crystal	space group	system	expt.	functional	result
Mg2CdZn2Te5 (magnesium cadmium zinc telluride)	Imm2	+1.5% biaxial strain parallel to (010)	-	optB86b-vdW	calculated lowest direct band-gap energy E_dir 1.149 eV
MnCu2Al Heusler alloy	-	-	a = 5.96 Å (bcc, 298 K), density 6.55 g/cm³ (bcc, 298 K)	GGA-PBEsol	unit-cell edge length a 5.846 Å; density ρ 6.949 g/cm^3; mean NN distance 2.531 Å
MnNiB2P2	Pm	-1.2% biaxial strain parallel to (010)	-	MACE-MPA-0 (machine-learned potential)	strain energy 2.627 meV/atom; average in-plane normal stress (+ tensile, − compressive) -3.377 GPa
LiV6O15 (lithium vanadium oxide)	Cm	-	-	PBE+U	total magnetic moment per atom 0.0 μ_B/atom